First-principles data

formula; space group; system; functional; remark; result
PtMo3Te2Se6; Pm; -; vdW-DF; doubtful: it includes the strain energy of another functional's geometry; E_f -0.3 eV/atom
N₂OTi₂Zr; #107; (110) slab, t_film = 6.6 Å; r²SCAN; -; surface energy γ 1.3 J/m2
AlGaO₃; #161; (112̄0) slab, t_film = 7.4 Å; GGA-PBE; -; ionization energy 7.0 eV
CaSiGe; R3m; (11-20) surface, 5.8 Å film; r²SCAN; -; "mean nearest-neighbor separation 2.613 angstrom; height difference between the highest and lowest nuclei in the film 4.393 angstrom; min. internuclear distance 2.417 angstrom"
Cl₃CsMn; #160; neutral manganese-site vacancy (site 3 of 3), 30-atom host supercell; GGA-PBEsol; doubtful: the moment doesn't fit the electron count, so bands are partly filled on this k-mesh; "theoretical largest Eg near the Fermi energy 1.382 eV; theoretical HOMO-LUMO energy gap ΔEHL 0.000 eV"
D023-ZrGa3; I4/mmm; -; PET-MAD-S 1.6 (machine-learned potential); -; atomic volume 17 Å³ per atom
FeMn; Pm-3m; -; GGA-PBEsol; -; atomic volume 11 Å³ per atom
NbO₅Ta; #6; substitutional nitrogen on the oxygen site (next to 2 Ta), 1-in-20 replacement; GGA-PBEsol; -; substitution energy E_sub 5.3 eV